Sr3PtAs2 in R-3c, temperature: 600, bands: hse06, carriers: electrons, doping: 19
functional: perturbation theory (r2SCAN)
ε∞ used in AMSET: 8.1

TaCu3Po4 in Fmm2
functional: perturbation theory (r2SCAN)
ε∞ used in AMSET: 11.1

Ag3Au3Ge10P12 in C2
functional: perturbation theory (r2SCAN)
ε∞ used in AMSET: 18.0

ZnSnAsP in I2_12_12_1
functional: perturbation theory (r2SCAN)
ε∞ used in AMSET: 11.9

AgMgGaSe3 in Cm
functional: perturbation theory (r2SCAN)
ε∞ used in AMSET: 6.3

AuSbTe in C2/c, temperature: 300, bands: hse06, carriers: holes, doping: 19
functional: perturbation theory (r2SCAN)
ε∞ used in AMSET: 36.9

AgAuGaAlTe4 in I-4, temperature: 600, bands: hse06, carriers: holes, doping: 19
functional: perturbation theory (r2SCAN)
ε∞ used in AMSET: 10.3

pyrite-type CdSe2 in Pa-3
functional: perturbation theory (r2SCAN)
ε∞ used in AMSET: 8.9

AgCuZnSiTe4 in I-4, temperature: 900, bands: hse06, carriers: holes, doping: 19
functional: perturbation theory (r2SCAN)
ε∞ used in AMSET: 10.0

Cd2SbAs in P212121, temperature: 600, bands: hse06, carriers: electrons, doping: 19
functional: perturbation theory (r2SCAN)
ε∞ used in AMSET: 20.4

Ba3Bi2 in Pnma, temperature: 300, bands: hse06, carriers: holes, doping: 19
functional: perturbation theory (r2SCAN)
ε∞ used in AMSET: 10.1

TlInSe2 in I4/mcm
functional: perturbation theory (r2SCAN)
ε∞ used in AMSET: 8.4

Ag2MgGeTe4 in Pmn2_1, temperature: 900, bands: hse06, carriers: holes, doping: 19
functional: perturbation theory (r2SCAN)
ε∞ used in AMSET: 8.9

ZnSb2 in P2_1/c, temperature: 600, bands: hse06, carriers: holes, doping: 19
functional: perturbation theory (r2SCAN)
ε∞ used in AMSET: 13.9

TeSe2 in C2
functional: perturbation theory (r2SCAN)
ε∞ used in AMSET: 15.9

NbSeBr3 in P2/c
functional: perturbation theory (r2SCAN)
ε∞ used in AMSET: 5.4

MgNb4Se8 in F-43m, temperature: 600, bands: hse06, carriers: holes, doping: 19
functional: perturbation theory (r2SCAN)
ε∞ used in AMSET: 13.8

Ag2HgGeS4 in I-42m, temperature: 900, bands: hse06, carriers: holes, doping: 19
functional: perturbation theory (r2SCAN)
ε∞ used in AMSET: 7.9

Tl3GeTe3 in R-3, temperature: 600, bands: hse06, carriers: holes, doping: 19
functional: perturbation theory (r2SCAN)
ε∞ used in AMSET: 12.1

Ag3Sn2Si3P6 in I-43m, temperature: 600, bands: hse06, carriers: holes, doping: 19
functional: perturbation theory (r2SCAN)
ε∞ used in AMSET: 21.5

Ba2CuBi in Fm-3m, temperature: 300, bands: hse06, carriers: electrons, doping: 19
functional: perturbation theory (r2SCAN)
ε∞ used in AMSET: 22.7

orthorhombic GeSe, temperature: 600, bands: hse06, carriers: electrons, doping: 19
functional: perturbation theory (r2SCAN)
ε∞ used in AMSET: 12.7

ThIrSb in F-43m, temperature: 900, bands: hse06, carriers: holes, doping: 19
functional: perturbation theory (r2SCAN)
ε∞ used in AMSET: 20.8

SrPb4Se5 in I4/mmm, temperature: 600, bands: hse06, carriers: electrons, doping: 19
functional: perturbation theory (r2SCAN)
ε∞ used in AMSET: 13.7